compound	space group	theory	electronic density of states near the Fermi level (within about 0.2 eV) [states/eV per atom]	average band velocity magnitude at EF [10⁵ m/s]	near-EF spin polarization [%]	maximum atom-resolved spin moment [μ_B]
cubic Ir3Cr	Pm-3m, #221	optB86b-vdW	0.737	5.513	41.62	1.666